| crystal | space group | system | theory | cell parameter a [angstrom] | lattice parameter c [angstrom] | average distance from the dopant site to its 6 nearest neighbors [angstrom] | relative change in mean atomic volume [%] |
|---|---|---|---|---|---|---|---|
| In2N4ScY | R3m, #160 | oxygen incorporated on the nitrogen sublattice (O_N) (next to 3 In and 3 Sc), doped with 25% oxygen | PBEsol | 3.326 | 33.95 | 2.538 | 7.168 |